compound & system & method & result \\
\hline
otherwise clean (10$\bar{1}$0)-oriented InN surface & reaction SiH3* → SiH2* + H* (decomposition of an adsorbed fragment; the group's H moves to a surface N atom that is two bonds from its site, and its Si atom bonds to a surface In atom that is three or more bonds from its site) at two bonded surface atoms (In-H and N-SiH3), 1.61 nm² cell & r²SCAN+rVV10 & Bader charge on the reacting N atom in the transition state -1.40 e; Bader charge on the reacting In atom in the transition state 1.47 e; Bader charge on the reacting Si atom in the transition state 1.98 e; Bader charge on the reacting H atom in the transition state 0.08 e \\
H-covered AlN(0001)-(2×2) surface with N adatoms & reaction GeH4(g) + H* → GeH3* + H2(g) (exchange with a surface group; the molecule's H atom bonds to the surface group's H atom, and the rest of the molecule stays on the surface) at a surface N adatom, 1.00 nm² cell & r²SCAN+rVV10 & Bader charge on the reacting N atom in the transition state -2.23 e; Bader charge on the reacting Ge atom in the transition state 1.39 e \\